Simulation summary

At the r2SCAN level, MoNbTi [I4mm] shows a plasma frequency of 5.29 eV, a rms Fermi velocity of 3.69 ×10⁵ m/s, a resistivity times mean free path of 7.09 ×10⁻¹⁶ Ω m², a lowest plasma frequency of 3.76 eV, a highest plasma frequency of 5.90 eV and a resistivity times mean free path along best axis of 5.85 ×10⁻¹⁶ Ω m².